{"compound": "AlN (aluminium nitride)", "space_group": "#186", "system": "hexagonal wurtzite, tensile loading parallel to [2-1-13], cell otherwise free to deform", "method": "RPBE", "remark": "the same calculation in r2SCAN missed its lab check", "ideal tensile strength (first peak of the true stress) [GPa]": 40.3}
{"compound": "Si", "space_group": "Fd-3m", "system": "ordered alloy with Ge on 1 of 8 Si sites, neutral Si7Ge cell of symmetry P-43m, in tension along [111], other stresses relaxed", "method": "RPBE", "remark": "not checked against measurements; earlier instabilities weren't tested", "ideal tensile strength (first peak of the true stress) [GPa]": 17.4, "engineering tensile strain at the peak stress [%]": 17.5, "change in the ideal tensile strength from the pure host's [%]": -5.5}
{"compound": "Cd substituting for Al at the Σ5 (210)[001] symmetric tilt grain boundary in fcc Al", "system": "one Cd atom per 0.18 nm² of boundary, pulled along its normal at 0 K with the lateral lattice held, 32-site bicrystal 4.0 Å across at its narrowest with boundaries 15 Å apart", "method": "DFT-PBEsol", "remark": "not checked against measurements; usually a few % past an instability", "ideal tensile strength (the highest normal stress) [GPa]": 8.7}
{"compound": "Σ9 (114)[1-10] symmetric tilt bicrystal of bcc Mo with interstitial H at the grain boundary", "system": "0 K tensile test normal to the grain boundary with no lateral cell relaxation, one H atom for every 0.21 nm² of boundary, 36-site bicrystal model measuring 4.5 Å in its narrowest direction with a boundary every 14 Å", "method": "RPBE", "remark": "not checked against measurements; usually a few % past an instability", "ideal tensile strength (the highest normal stress) [GPa]": 25.4}
{"compound": "C (carbon)", "space_group": "#227", "system": "under [100] uniaxial tensile stress", "method": "DFT-PBEsol", "remark": "the same calculation in r2SCAN missed its lab check", "ideal tensile strength (first peak of the true stress) [GPa]": 214.5}
{"compound": "Ge (germanium)", "space_group": "#227", "system": "ordered substitutional alloy with B occupying 1/16 of the Ge sites, Ge15B (F-43m), uncharged cell, stretched in the [111] direction with all other strains free to relax", "method": "DFT-r2SCAN", "remark": "not checked against measurements; earlier instabilities weren't tested", "ideal tensile strength (first peak of the true stress) [GPa]": 14.6, "engineering tensile strain at the peak stress [%]": 15, "change in the ideal tensile strength from the pure host's [%]": 0.4}
{"compound": "Σ9 (114)[1-10] symmetric tilt bicrystal of bcc W with interstitial B at the grain boundary", "system": "0 K tensile test normal to the grain boundary with no lateral cell relaxation, one B atom for every 0.21 nm² of boundary, 34-site bicrystal model measuring 4.5 Å in its narrowest direction with a boundary every 13 Å", "method": "RPBE", "remark": "not checked against measurements; usually a few % past an instability", "ideal tensile strength (the highest normal stress) [GPa]": 42.6}
{"compound": "GaAs", "space_group": "F-43m", "system": "ordered alloy with Mg on 1 of 8 Ga sites, neutral Ga7MgAs8 cell of symmetry F-43m, in tension along [111], other stresses relaxed", "method": "RPBE", "remark": "not checked against measurements; earlier instabilities weren't tested", "ideal tensile strength (first peak of the true stress) [GPa]": 8.35, "engineering tensile strain at the peak stress [%]": 13.3, "change in the ideal tensile strength from the pure host's [%]": -12.7}
{"compound": "GaN (gallium(III) nitride)", "space_group": "#186", "system": "ordered substitutional alloy with Al occupying 1/4 of the Ga sites, WZ structure, P3m1 Ga3AlN4 cell, charge state q = 0, Al substituted on whole (0001) planes, tension ∥ [0001], other σ_ij = 0", "method": "DFT-r2SCAN", "remark": "not checked against measurements; earlier instabilities weren't tested", "ideal tensile strength (first peak of the true stress) [GPa]": 36.4, "engineering tensile strain at the peak stress [%]": 14, "change in the ideal tensile strength from the pure host's [%]": 5.2}